Computed values

We ran binary-encounter-Bethe (BEB) theory on G0W0 levels//ωB97X-D3(BJ) on gaseous SiCl2(NMe3) (name: dichloro(trimethylamine)silicon) (remark: not checked against measurements) and found that its electron ionization (EI) cross-section peak energy is 68 eV.
We ran binary-encounter-Bethe (BEB) theory on G0W0 levels//ωB97X-D3(BJ) on gaseous GeCl2(OH) (name: dichloro(hydroxo)germanium) (remark: not checked against measurements) and found that its electron ionization (EI) cross-section peak energy is 72 eV.
When gaseous SiMeBr3 (name: tribromo(methyl)silane) is calculated with binary-encounter-Bethe (BEB) theory on G0W0 levels//ωB97X-D3(BJ) (remark: not checked against measurements), the electron ionization (EI) cross-section peak energy is 62 eV.
When gaseous AlH(OMe) (name: hydrido(methoxo)aluminium) is calculated with binary-encounter-Bethe (BEB) theory on G0W0 levels//ωB97X-D3(BJ) (remark: not checked against measurements), the electron ionization (EI) cross-section peak energy is 68 eV.